Calculated properties

According to r2SCAN on HSE06 geometries, S on O's site next to a vacancy of O in monoclinic HfO2 (P21/c) (charge +1, spin 1/2, on the O site with 3 Hf at a mean 2.08 Å and the O site with 3 Hf at a mean 2.08 Å, about C1 symmetry, nucleus: Hf with 7 O at 2.04 to 2.24 Å, 3.89 Å from the atom with the most spin) (remark: hardly checked against measurements for such a metal; the orbital term is left out, and may be large; the isotropic part lacks core polarization) has an isotropic hyperfine coupling constant of ¹⁷⁷Hf of 12.9 MHz and a ¹⁷⁷Hf dipolar HFC A<sub>dip</sub> (A∥ = A<sub>iso</sub> + 2A_dip) of -0.35 MHz.

According to HSE06-D3(BJ)//r2SCAN+rVV10, the ligand transfer F* + NbCl5 → Cl* + NbFCl4, which hands Cl to a top Si atom (originally bonded to 3 O and 1 F) on amorphous SiO<sub>2</sub> surface with an F coverage of 4.1 nm⁻² (surface area of 1.45 nm² per cell) (remark: not checked against measurements; one patch of a glass that a learned potential made; the surface is metastable, as it has a lower form) has a binding energy of the reactant on the surface before reaction (negative if bound) of -0.77 eV, a reaction energy ΔE = E(separated products) − E(separated reactants) of 0.33 eV, a final-state energy before desorption, relative to the separated reactants of -0.18 eV and a product desorption energy of 0.51 eV.